* low-cristobalite SiO₂ (101) facet terminated by single silanols at 4.9/nm², surface O atom (bonded to H and Si, and to Al of the adsorbate; level with the adsorbate-free surface's top heavy atom) beside the adsorbed product of the step O-AlEt2* → O-Al(CH2CH2)* + C2H6 (earlier: AlEt3 monomer binds at O-H and loses Et as C2H6), surface coverage 0.61 nm⁻²: r2SCAN+rVV10 (remark: the product may have lower forms) bond length O-H 0.97 Å, bond length O-Si 1.69 Å, bond length O-Al (to the adsorbate) 1.95 Å
* ZnTe [F-43m], interstitial Li: HSE06 hybrid DFT (remark: the guest may have taken a host atom's site; this charge state isn't settled) distance from the Li atom to its nearest neighbour, Te (charge -1) 2.58 Å
* interstitial O near the interface of SiO2 on 4H-SiC(1-100), 0.0 Å into the 4H-SiC from interface 2, bonded to 2 Si at charge +1, bonded to 2 Si at charge -2: HISS (remark: one site in one model; its rebonding leaves an atom further out short of a bond; the defect moves or rebonds away from this site; its depth differs with its charge; the same calculation in HSE06 missed its lab check) effective correlation energy U (charge 0) 3.97 eV, effective correlation energy U (charge -1) -1.64 eV
* MgZnO2 (Pmc21) with Nb on 3.12% of the Zn sites (6.6×10²⁰ cm⁻³), ordered alloy, periodic array of neutral dopants, at the undoped r2SCAN lattice, no spin-orbit coupling: TASK on r2SCAN geometries (remark: not checked against measurements) mean energy of the minority-spin Nb d level in the conduction band (above the valence band edge) 6.30 eV, bottom of the minority-spin Nb d level in the conduction band (above the valence band edge) 6.04 eV, top of the minority-spin Nb d level in the conduction band (above the valence band edge) 6.70 eV, filling of the minority-spin Nb d level in the conduction band 0.0 %, share on Nb of the minority-spin Nb d level in the conduction band 64 %
* wurtzite aluminum nitride, complex of aluminum-site silicon and aluminum-site titanium, charge +1, spin 1/2, about C1 symmetry, nucleus: Si with 4 N at 1.75 to 1.78 Å, part of the defect, 3.19 Å from the atom with the most spin: HSE06 hybrid DFT (remark: the isotropic part lacks core polarization) isotropic ²⁹Si hyperfine coupling a -20.0 MHz, axial ²⁹Si hyperfine coupling b (A∥ = a + 2b) -1.22 MHz
* amorphous indium-zinc oxide (1:1 In:Zn), O atom (bonded to 4 In; 3.01 Å from the defect) at an O vacancy with one H 4.6 Å away (charge -1; as H on metal; the missing O was bonded to 3 In and 1 Zn; the metals nearest to the vacant site are In at 1.7 Å, In at 2.3 Å, In at 2.5 Å, In at 2.5 Å and Zn at 3.5 Å): LAK on r2SCAN geometries (remark: such values missed their lab check; a learned potential made the glass; it may ionize in a larger cell; metals trap two of the electrons, and in HSE06 such forms are almost never as stable as charge +1) quadrupole coupling C_Q of ¹⁷O 1.56 MHz
* α-gallium(III) nitride, complex of gallium-site tin and a gallium vacancy defect, charge +1, spin 3/2, about Cs symmetry, nucleus: N with 3 Ga at 1.93 to 1.95 Å, 3.63 Å from the atom with the most spin: HSE06 hybrid DFT (remark: the ground state is unsure) principal ¹⁴N hyperfine value (smallest in size) -1.11 MHz, principal ¹⁴N hyperfine value (middle in size) -1.11 MHz, principal ¹⁴N hyperfine value (largest in size) 37.5 MHz, core-polarization part of the isotropic ¹⁴N hyperfine coupling -13.1 MHz
* Sc segregated to the coincidence interface between Mo(110) and TiN(001), solute substitution for Mo at a distance of 3.2 Å from the interface plane, one solute per 0.84 nm², 12:10 surface-cell coincidence, 26.2° rotation, strain on TiN -1.9% and -4.1%: r2SCAN meta-GGA (remark: not checked against measurements; an idealized interface, with no sites tried inside the TiN) segregation energy from a substitutional site in bulk Mo (negative if bound) -0.44 eV
* cubic scandia, complex of scandium-site yttrium and a scandium vacancy defect, in the lowest-energy configuration along its migration path: DFT (PBEsol) (remark: a rival form or path lies close; not checked against measurements) relaxation volume (charge -3, Fermi level at the valence band top) 16.5 Å³, relaxation volume (charge -3, Fermi level at the conduction band bottom) 13.6 Å³
* reaction MoH2Cp2* → MoHCp2* + H* on Mo(110) precovered with 4.6 NH per nm², 1.75 nm² surface supercell: optB88-vdW//rev-vdW-DF2 (remark: the same calculation in rev-vdW-DF2 missed its lab check on clean surfaces' barriers) energy of the transition state less that on the clean surface, both relative to the gas 0.59 eV
* monoclinic HfO2 [P21/c], Tc on Hf's site, charge +2, spin 1/2, about C1 symmetry, nucleus: O with 1 Tc at 1.99 Å and 3 Hf at 2.21 to 2.33 Å, 1.99 Å from the atom with the most spin: DD-PBE0 on HSE06 geometries isotropic ¹⁷O hyperfine coupling a -0.94 MHz, axial ¹⁷O hyperfine coupling b (A∥ = a + 2b) -6.30 MHz, quadrupole coupling eQVzz/h of ¹⁷O -5.03 MHz, net spin on the atom (in its Voronoi cell) 0.022 electrons
* the gas-phase protolysis Ga(C2H5)3 + HBr → Ga(C2H5)2Br + C2H6: ωB97M-V//ωB97X-D3(BJ) Eckart tunneling factor at the highest transition state (100 °C) 1.3, Eckart tunneling factor at the highest transition state (200 °C) 1.2, Eckart tunneling factor at the highest transition state (300 °C) 1.1, Eckart tunneling factor at the highest transition state (400 °C) 1.1
* amorphous gallium-zinc oxide (2:1 Ga:Zn), Ga atom (neighbours O at 1.94, 1.95, 1.99 and 2.06 Å; H at 1.61 Å; nearest metal Ga at 2.77 Å; 1.61 Å from the defect) at interstitial H (charge -1; as H on metal; nearest metals Ga at 1.6 Å, Zn at 2.1 Å, Ga at 2.3 Å, Ga at 2.9 Å and Ga at 3.1 Å): LAK on r2SCAN geometries (remark: such values missed their lab check; a learned potential made the glass; usually not the lowest form at this charge; includes a lasting rearrangement of the glass) quadrupole coupling C_Q of ⁷¹Ga 36.3 MHz, field-gradient asymmetry η 0.66
* amorphous indium-gallium oxide (1:1 In:Ga), O atom (bonded to 2 In and 1 Ga; 3.33 Å from the defect) at an O vacancy holding one H (charge +1; as H on metal; the missing O was bonded to 1 In and 2 Ga; nearest metals Ga at 1.6 Å, In at 2.1 Å, Ga at 2.1 Å, In at 3.5 Å and Ga at 3.7 Å): r2SCAN meta-GGA (remark: such values missed their lab check; a learned potential made the glass) quadrupole coupling C_Q of ¹⁷O 3.84 MHz, field-gradient asymmetry η 0.73
* bare (101̄0) surface of wurtzite ZnO, etch step CF3I(g) → CF3 (on 1 O) + I (on 2 Zn) (CF3I breaking its C-I bond), 1.34 nm² supercell: r2SCAN+rVV10 I-C distance at the transition state (a bond that the reaction breaks) 2.81 Å, lower bound on the transition state's imaginary frequency 206 cm-1
* sulfur solute at the Σ5 (210)[001] coincidence-site-lattice symmetric tilt boundary in bcc tungsten, solute coverage of one atom per 0.90 nm²: r2SCAN meta-GGA (remark: only its sign was checked against measurements) Rice-Wang change in the work of separation per solute atom (negative if embrittling) (solute left where the cleavage finds it) -2.46 eV, change in the work of separation per area (solute left where the cleavage finds it) -0.44 J/m²
* Rh(111) (clean), band of the in-plane vibration of H bonded to three Rh (the lower in wavenumber of 2 such; one mode per cell) at the reacting site before the step Me* + H* → CH4 (earlier: CH4 dissociates at a bond to H), 1.0 nm² supercell: r2SCAN+rVV10 (remark: such values missed their lab check in r2SCAN+rVV10) harmonic wavenumber 757 cm-1, harmonic wavenumber with D in place of H 538 cm-1
* protolysis of CpIn by HCl in the gas phase, giving InCl and cyclopentadiene: transition-state theory with Eckart tunneling on ωB97M-V//ωB97X-D3(BJ) (remark: this method missed its lab check on rates) log10 of the rate constant in cm³ molecule⁻¹ s⁻¹ (100 °C, high-pressure limit) -18.9, log10 of the rate constant in cm³ molecule⁻¹ s⁻¹ (200 °C, high-pressure limit) -17.6, log10 of the rate constant in cm³ molecule⁻¹ s⁻¹ (300 °C, high-pressure limit) -16.7, log10 of the rate constant in cm³ molecule⁻¹ s⁻¹ (400 °C, high-pressure limit) -16.1
* the reaction Pt(PF3)4(g) + 2 O2(g) → Pt(s) + 4 POF3(g): rev-vdW-DF2 (remark: this method missed its lab check, putting depositions too far uphill) electronic reaction energy -9.42 eV, reaction free energy with each gas at 1 bar (200 °C) -9.89 eV, reaction free energy with each gas at 1 bar (300 °C) -9.99 eV, reaction free energy with each gas at 1 bar (400 °C) -10.08 eV
* adsorbed SiH₃N(CH₃)₂ → adsorbed SiH₂N(CH₃)₂ + adsorbed H on Ni/Si-terminated NiSi(111) bearing 1.9 Me-amd ligands per nm², 1.54 nm² cell, Me-amd: N,N'-dimethylacetamidinate: RPBE//rev-vdW-DF2 (remark: the layer rearranges into a higher form than its reference, and a lower one may exist; the search may have missed a lower arrangement of the layer; it binds differently on the clean surface; the clean surface's cell may differ in width; the clean surface's value is doubtful) energy of the transition state less that on the clean surface, both relative to the gas 0.72 eV
* Ta-doped HfS₂ (P3̅m1), 11.1% Ta_Hf, 1.7×10²¹ cm⁻³, layered bulk, periodic dopants (q = 0), undoped r2SCAN+rVV10 cell, w/o SOC: LAK on r2SCAN+rVV10 geometries (remark: not checked against measurements) Fermi level above the conduction band edge (undoped host with as many electrons in jellium) 0.179 eV
* bare InP(110), etch step CF3I(g) → CF3 (on 1 In) + I (on 1 P) (CF3I breaking its C-I bond), 1.47 nm² cell: r2SCAN+rVV10 (remark: not checked against measurements) adsorption energy before reaction (negative if bound) -0.66 eV, reaction energy (from the separated reactants to the product) -0.68 eV
* bare monoclinic ZrO2(-111), N atom (bonded to 2 H and N, and to Zr of the surface; donating an H bond to O) of intact adsorbed N2H4, coverage 0.75 per nm²: HSE06 ΔSCF on r2SCAN+rVV10 geometries (remark: not checked against measurements) core-level N 1s binding-energy shift (relative to N bonded to 2 H and N in gaseous N2H4) 0.37 eV
* hydrolysis of the Si–O bond in the SiO₂ cluster model Si(OH)₂F-OSi(OH)₃ by H2O in aqueous solution, pure water, 6 explicit water molecules added, via the associative pathway: r2SCAN-D4/SMD//B3LYP-D4 (remark: this method missed its lab check; in ωB97M-V/SMD it lies below a neighboring minimum, so is no barrier from that side) Gibbs energy of the second transition state relative to the separated reactants (H transfer, 25 °C) 19.9 kJ/mol, Gibbs energy of the fourth transition state relative to the separated reactants (Si-O breaks, 25 °C) 29.8 kJ/mol